Calculated properties

crystal; space group; case; theory; volume [Å³/atom]
LiNbO3-type ZnGeO3; #161; -; rigid-ion Morse (force field); 9.4
As1 Nb3 P2; #8; Cm order with 50% unlike pairs; DFT-r2SCAN; 16.5